First-principles data

ordered Hf$_{0.5}$Zr$_{0.5}$O$_{2}$ [Pc, no. 7], La-H pair (La$_{\mathrm{Hf}}$–H$_{\mathrm{i}}$), polar orthorhombic phase, Hf and Zr in alternate (001) planes, charge +1, spin 1/2, about C1 symmetry, nucleus: Zr with 7 O at 2.01 to 2.35 Å, 2.11 Å from the atom with the most spin | DD-PBE0 on HSE06 geometries (remark: a lower, rearranged state exists; the isotropic part lacks core polarization) | axial ⁹¹Zr hyperfine coupling b (A∥ = a + 2b) 0.84 MHz
monoclinic ZrO2 [P21/c], Ca on Zr's site next to a vacancy of O, charge -1, spin 1/2, on the O site with 3 Zr at a mean 2.09 Å, about C1 symmetry, nucleus: Zr with 6 O at 2.05 to 2.27 Å, 3.48 Å from the atom with the most spin | DD-PBE0 on HSE06 geometries (remark: hardly checked against measurements for such a metal; the orbital term is left out, and may be large; the isotropic part lacks core polarization) | axial ⁹¹Zr hyperfine coupling b (A∥ = a + 2b) -12.2 MHz
monoclinic HfO$_{2}$, Al-Zr pair (AlHf–ZrHf), charge 0, spin 1/2, about C1 symmetry, nucleus: Zr with 7 O at 2.05 to 2.42 Å, part of the defect, 4.75 Å from the atom with the most spin | PBEsol on HSE06 geometries (remark: a lower, rearranged state exists; the isotropic part lacks core polarization) | axial ⁹¹Zr hyperfine coupling b (A∥ = a + 2b) -0.15 MHz
ZrSiO$_{4}$ [I4$_{1}$/amd, no. 141], Al-vacancy pair (AlSi–VO), charge 0, spin 1/2, about Cs symmetry, nucleus: Zr with 8 O at 2.12 to 2.28 Å, 3.63 Å from the atom with the most spin | HSE06 hybrid DFT (remark: the isotropic part lacks core polarization) | axial ⁹¹Zr hyperfine coupling b (A∥ = a + 2b) -1.58 MHz